Computed values

1. non-crystalline SiO2 with 4.1 surface OH groups per square nanometer, reaction AlHMe2 → AlC2H6* + H* (AlHMe2 = hydridodimethylaluminium) at a full inhibitor layer of (dimethylamino)trimethylsilane (bound by SiMe3(NMe2) + H* → SiC3H9* + C2H7N; 2.8 per nm²), less one molecule per cell,, slab cell with a surface area of 1.45 nm²: optB88-vdW//r2SCAN+rVV10 (remark: not checked against measurements; one patch of a glass that a learned potential made; the slab has a lower form) transition-state energy relative to the separated reactants -0.37 eV, transition-state energy relative to the adsorbed state 0.64 eV, increase in TS energy caused by the inhibitor, relative to the uninhibited surface, each at its best site -0.18 eV, reaction energy with the products still adsorbed, referenced to the separated reactants -1.44 eV
2. Cu2O(100) with 5.6 bridging OH per nm² (a model of copper's native oxide), carrying the product of Ru(C6H6)(chd) → C12H13Ru* + H* (by C-H scission, and then H2O leaves to the gas, taking the surface's OH with it), H2 adsorbed, slab cell with a surface area of 1.43 nm²: transition-state theory on rev-vdW-DF2//r2SCAN+rVV10 (remark: not checked against measurements; the precursor's own reaction is doubtful) log10 of the rate constant for non-dissociative desorption in s⁻¹ at 450 °C 13.1
3. bare Mo(110), reaction [C6H13S]* + MoCl5 → Cl* + [C6H13S]MoCl4* at a full inhibitor layer of hexanethiol (bound by HexSH → C6H13S* + ½ H2; 5.9 per nm²), 1.54 nm² cell, gas at 10 Pa: transition-state theory on r2SCAN+rVV10 (remark: not checked against measurements; each molecule is taken to wait as the bound ion; from a constrained structure, not a true saddle; the adsorbed precursor is ionized, so this holds only at about one per cell; the product can fall back, so it assumes a further step that takes 1 s; the top may be a constrained point on the way into the layer; with estimated vibrations) log10 of the site-normalized net reaction rate in s⁻¹ at 250 °C, with competing channels neglected -9.2, log10 of the site-normalized net reaction rate in s⁻¹ at 400 °C, with competing channels neglected -7.1, log10 of the site-normalized net reaction rate in s⁻¹ at 550 °C, with competing channels neglected -7.2
4. non-crystalline HfO2 with 6.7 surface OH groups per square nanometer, reaction O-H* + Hf(MeCp)2Me2 → O-Hf(MeCp)2Me* + CH4 (Hf(MeCp)2Me2 = dimethylbis(methylcyclopentadienyl)hafnium) at a full inhibitor layer of acetylacetone (enol) (bound by Hacac + OH* → C5H7O2* + H2O; 3.3 per nm²), less one molecule per cell,, slab cell with a surface area of 1.19 nm²: ωB97M-V//r2SCAN+rVV10 (remark: not checked against measurements; a surface atom is drawn up, over an unknown barrier; an unconfirmed saddle; one patch of a glass that a learned potential made) transition-state energy relative to the separated reactants 1.24 eV, transition-state energy relative to the adsorbed state 2.06 eV, increase in TS energy caused by the inhibitor, relative to the uninhibited surface, each at its best site 1.67 eV
5. amorphous MoO3 with an OH density of 4.1 nm⁻², as a model of native Mo oxide, reaction MoCl5 → MoCl4* + Cl* at a full inhibitor layer of acetic acid (bound by AcOH + OH* → C2H3O2* + H2O; 4.1 per nm²), less one molecule per cell,, lateral cell area 1.46 nm², under 10 Pa of gas: transition-state theory on optB88-vdW//r2SCAN+rVV10 (remark: not checked against measurements; from a constrained structure, not a true saddle; may be too low, as electrons probably enter the slab's coarsely sampled conduction band; one patch of a glass that a learned potential made; the reference layer relaxed to a lower form; with estimated vibrations) log10 of the rate constant from the adsorbed state in s⁻¹ at 400 °C 10.4
6. bare W(110), Mo(C6H6)2 adsorbed on a full inhibitor layer of aniline (bound by aniline → C6H6N* + ½ H2; 2.7 per nm²), 1.48 nm² cell: r2SCAN+rVV10 shortest H···H distance between the molecule and an inhibitor 2.03 Å, z-position of the precursor Mo relative to the top heavy atom of the undisturbed layer 1.4 Å, q_Bader of the adsorbed molecule 0.04 e
7. non-crystalline Ta2O5 with 4.7 surface OH groups per square nanometer, MoO2Cl2 adsorbed on a full inhibitor layer of acetylacetone (enol) (bound by Hacac + OH* → C5H7O2* + H2O; 3.1 per nm²), slab cell with a surface area of 1.27 nm²: optB88-vdW//r2SCAN+rVV10 (remark: not checked against measurements; one patch of a glass that a learned potential made; the adsorbed precursor has a lower state, perhaps behind a barrier; the slab has a lower form) adsorption energy for molecular (undissociated) adsorption, negative if favourable -1.01 eV
8. silicon (100) surface, 2×1 dimer reconstruction, with one chlorine atom on each dimer atom, reaction Cl* + Hf(NEtMe)4 → NEtMe* + HfCl(NEtMe)3 (Hf(NEtMe)4 = tetrakis(ethylmethylamido)hafnium), slab cell with a surface area of 1.18 nm²: optB88-vdW//r2SCAN+rVV10 (remark: r2SCAN+rVV10 missed its lab check on barriers; a lower path may exist; an electron probably moves on adsorption; crowded by its periodic images) transition-state energy relative to the adsorbed state 1.30 eV
9. Si0.5Ge0.5(100)(2×1) at 1 ML H coverage (one H on each dimer atom), reaction Ge-H* + Ru(EtCp)2 → Ge-Ru(EtCp)* + EtCpH (Ru(EtCp)2 = bis(ethylcyclopentadienyl)ruthenium), lateral cell area 1.22 nm², under 10 Pa of gas: transition-state theory on r2SCAN+rVV10 (remark: this method missed its lab check on sticking probabilities; one random arrangement of the alloy) log10 of the site-normalized net reaction rate in s⁻¹ at 150 °C, with competing channels neglected -17.3, log10 of the site-normalized net reaction rate in s⁻¹ at 250 °C, with competing channels neglected -13.5, log10 of the site-normalized net reaction rate in s⁻¹ at 350 °C, with competing channels neglected -11.3, log10 of the site-normalized net reaction rate in s⁻¹ at 450 °C, with competing channels neglected -9.8
10. clean copper (111) surface, tricarbonyl(trimethylenemethane)ruthenium adsorbed on a full inhibitor layer of (dimethylamino)dimethyl(octyl)silane (bound by SiMe2(nOct)(NMe2) → SiC12H28N* + ½ H2; 1.3 per nm²), slab cell with a surface area of 1.48 nm²: r2SCAN+rVV10 shortest H···H distance between the molecule and an inhibitor 2.28 Å, z-position of the precursor Ru relative to the top heavy atom of the undisturbed layer 1.3 Å, q_Bader of the adsorbed molecule -0.01 e
11. native oxide of Co metal (wurtzite CoO(0001) model, 5.7 bridging OH groups per nm²), reaction O-H* + Ru(tmm)(CO)3 → O-Ru(CO)3(tmm·H)* (Ru(tmm)(CO)3 = tricarbonyl(trimethylenemethane)ruthenium) at a full inhibitor layer of aniline (bound by aniline + OH* → C6H6N* + H2O; 3.6 per nm²), less one molecule per cell,, slab cell with a surface area of 1.40 nm²: HSE06-D3(BJ)//r2SCAN+rVV10 (remark: not checked against measurements; a higher saddle may lie on the way; an unconfirmed saddle) transition-state energy relative to the separated reactants 0.58 eV, transition-state energy relative to the adsorbed state 1.33 eV, increase in TS energy caused by the inhibitor, relative to the uninhibited surface, each at its best site 0.21 eV
12. Ge(100)-(2×1), with one H on each dimer atom, SiHCl3 adsorbed, 1.28 nm² cell, gas at 10 Pa: transition-state theory on optB88-vdW//r2SCAN+rVV10 (remark: not checked against measurements) log10 of the equilibrium fractional coverage by the intact molecule at 250 °C, ignoring reactions -9.0
13. hydroxylated rutile SnO2(110), with 4.7 terminal OH and 4.7 bridging OH per nm², reaction O-H* + MoOCl4 → O-MoCl4(OH)*, lateral cell area 1.29 nm², under 10 Pa of gas: transition-state theory on r2SCAN+rVV10 (remark: this method missed its lab check on sticking probabilities; a lower, reacted state exists; includes a surface proton's move; other bonds change too; sensitive to the slab's thickness; the saddle may be that of another motion; with estimated vibrations) log10(ν / s⁻¹) of the reaction out of the adsorbed state at 250 °C 12.6, log10 of the rate constant from the adsorbed state in s⁻¹ at 250 °C 4.6
14. hydroxylated hexagonal La2O3(0001), with 10.0 OH per nm², reaction Ru(tmm)(CO)3 → Ru(tmm)(CO)2* + CO (Ru(tmm)(CO)3 = tricarbonyl(trimethylenemethane)ruthenium) at a full inhibitor layer of aniline (bound by aniline + OH* → C6H6N* + H2O; 3.3 per nm²), less one molecule per cell,, 1.20 nm² cell, gas at 10 Pa: transition-state theory on ωB97M-V//r2SCAN+rVV10 (remark: not checked against measurements; the slab has a lower form; the surface has many forms, and lower ones may exist; with estimated vibrations) log10 of the rate constant from the adsorbed state in s⁻¹ at 250 °C -4.1
15. non-crystalline Al2O3 with 7.2 surface OH groups per square nanometer, Mo(CO)6 adsorbed on a full inhibitor layer of trimethoxy(phenyl)silane (bound by SiPh(OMe)3 + H* → SiC8H11O2* + CH4O; 1.8 per nm²), less one molecule per cell,, lateral cell area 1.11 nm², under 10 Pa of gas: transition-state theory on r2SCAN+rVV10 (remark: not checked against measurements; one patch of a glass that a learned potential made; the slab has a lower form; with estimated vibrations) log10 of the equilibrium fractional coverage by the intact molecule at 250 °C, ignoring reactions -6.0
16. clean tantalum (110) surface, reaction SiMe3(NMe2) → SiMe3* + NMe2* (SiMe3(NMe2) = (dimethylamino)trimethylsilane), slab cell with a surface area of 1.23 nm²: r2SCAN+rVV10 (remark: not checked against measurements) reaction energy with the products still adsorbed, referenced to the separated reactants -2.40 eV